Simulation summary

orthorhombic LaSmRh4Si4 (Cmmm, no. 65) by MACE-MPA-0 (machine-learned potential) → Debye temperature from elastic wave velocities 370.9 K
orthorhombic Cs2PdBi2 (010) surface (Cmcm, no. 63), 15.1 Å film by HSE12 → CBM depth below vacuum 1.55 eV
monoclinic RbHgBr3 (001) surface (C2/m, no. 12), 15.3 Å film by DFT-PBEsol → surface energy σ 0.07 J/m²
rhombohedral Ga2Al2BAs5 (R3m, no. 160) by DFT-PBEsol → theoretical HOMO-LUMO gap 0.134 eV